ωB97M-V//ωB97X-D3(BJ) run on gaseous Zr(OMe)4(OH2), name: aquatetramethoxozirconium finished: weight of O-centered 2p orbitals in the vertical-ionization hole orbital = 78 %, weight of H-centered 1s orbitals in the vertical-ionization hole orbital = 14 %, weight of C-centered 2p orbitals in the vertical-ionization hole orbital = 6 %, r_rms of the orbital vacated on vertical ionisation = 2.3 Å
ωB97X-D3(BJ) run on gaseous TiCl2Br⁻, triplet, anion of: bromodichlorotitanium finished: charge on the Ti atom from Hirshfeld population analysis (HPA) = 0.15 e, least positive Hirshfeld partial charge among the chlorine atoms = -0.39 e, most positive stockholder (Hirshfeld) charge of any Cl atom = -0.36 e, charge on the Br atom from Hirshfeld population analysis (HPA) = -0.40 e, unpaired spin population on titanium from Hirshfeld analysis = 1.88, lowest Hirshfeld spin population on a single Cl atom = 0.02
ωB97M-V/C-PCM//B3LYP-D4 run on Zn(OH)(H2O)2-OIn(OH)2(H2O) + OH⁻ reaction in water (Zn-O cleavage, cluster model of In, Ga, Zn or Sn oxide, e.g. IGZO, ITO), 3 additional explicit water molecules, 1 M etchant, hydrolysis (remark: this method missed its lab check; the change with temperature is unreliable; the metal has fewer neighbors than in many solids, so may react far more easily than its film; the metal may hold too few waters; ωB97M-V's barriers on metals are below measured ones; forms with a further bridge, which can be much lower, were left out) finished: log10 of the pseudo-first-order Eyring rate constant per bond in s⁻¹ at 80 °C and 1 mol/L etchant = 4.7
r2SCAN + a Boltzmann size-effect model run on Os2LuSi2 (space group I4/mmm, #139), (100)-oriented single crystal, current direction [010], completely diffuse boundary scattering at the surfaces (remark: not checked against measurements; its bulk resistivity comes from a calculation that missed its lab check) finished: film resistivity ρ at t = 5 nm, T = 295 K = 38.2 μΩ-cm, film resistivity ρ at t = 10 nm, T = 295 K = 29.9 μΩ-cm, film resistivity ρ at t = 20 nm, T = 295 K = 25.4 μΩ-cm
DFT (PBEsol) run on Σ = 17 symmetrical [1-10] tilt boundary on the (223) plane in f.c.c. copper (remark: the same calculation in r2SCAN missed its lab check; may depend on the cell's size) finished: GB energy = 0.722 J/m^2
HSE06 (partly with r2SCAN force constants) + T-matrix run on MgO, point defect P_O, net charge -1 e (remark: not checked against measurements; the defect's scattering is probably a little low; a weak resonance can come from the cell's size) finished: frequency of resonant phonon scattering = 5.8 THz
PBEsol ΔSCF on r2SCAN+rVV10 geometries run on bare Mo(110), C atom (bonded to O and 2 C, and to Mo of the surface; C-O 1.41 Å, C-C 1.47 to 1.51 Å, C-surface Mo 2.22 Å) of intact adsorbed hexafluoroacetylacetone (enol), coverage 0.89 per nm² (remark: not checked against measurements) finished: core-level C 1s binding-energy shift (relative to C bonded to O and 2 C in gaseous Hhfac, 1.23, 1.43 and 1.54 Å from its heavy neighbours, after adding the adsorbate-free surface's work function) = -4.04 eV
transition-state theory on ωB97M-V//PBE0-D3(BJ) run on the gas-phase reaction Ge(OtBu)4 + H2S → Ge(OtBu)3(SH) + tBuOH (remark: not checked against measurements; the barrier from the reactants' complex may be much higher) finished: log10 of the pseudo-first-order rate constant in s⁻¹ at 100 Pa of co-reactant and 200 °C = -9.9, log10 of the pseudo-first-order rate constant in s⁻¹ at 100 Pa of co-reactant and 300 °C = -7.8, log10 of the pseudo-first-order rate constant in s⁻¹ at 100 Pa of co-reactant and 400 °C = -6.2
HSE06 (relaxed in HSE06) run on N dopant at the O site of amorphous In-Zn-O with cation ratio In:Zn = 1:5, 4-fold O site, pre-defect Zn–O distances 1.94/1.96/1.96/2.03 Å (remark: a learned potential made the glass; not checked against measurements, and a related check on crystals missed; one site in one model) finished: O-vacancy filling reaction energy vs. ½N2 (q_empty = 0, q_filled = -1, EF at CBM, favorable below zero) = 0.52 eV, O-vacancy filling reaction energy vs. ½N2 (q_empty = +2, q_filled = -1, EF at CBM, favorable below zero) = 0.15 eV
PBEsol + Landauer transport run on asymmetric 46.4° grain boundary (12 -11 5)/(16 -3 -5) (Σ29) in CsCl-type RhAl (remark: the same calculation in r2SCAN missed its lab check on pure metals' clean boundaries; a form of nearly equal energy has another resistance) finished: resistance-area product = 4.37 fΩ m², electron reflection coefficient R (mean), (12 -11 5) side incidence = 65.0 %, electron reflection coefficient R (mean), (16 -3 -5) side incidence = 67.0 %, areal Landauer conductance = 0.1512 ×10¹⁵ S/m²
DFT (PBEsol) run on monolayer WSe2 with an adsorbed Mn_3 cluster, putative global minimum, unreacted with the surface (remark: the same calculation in r2SCAN+rVV10 missed its lab check; the heaped form may be barely stable, or a saddle) finished: Eb = [n E_adatom/slab − E_cluster/slab − (n − 1) E_slab]/n = 0.94 eV, detachment energy of one atom to an isolated adatom = 1.87 eV, cohesive energy per atom of the adsorbed cluster, including its bonding to the surface, vs. free atoms (positive = bound) = 1.74 eV
PBE0-D3(BJ) run on gas-phase reaction HiPr-amd → CH3CH(CH3)NC(CH3)NC(CH3)CH3 + H2, HiPr-amd: N,N'-diisopropylacetamidine finished: ν‡ (magnitude of the imaginary frequency) = 1040 cm^-1, dTS(C-H), breaking bond = 1.759 Å, dTS(N-H), breaking bond = 1.475 Å, dTS(H–H) of the forming bond = 0.90 Å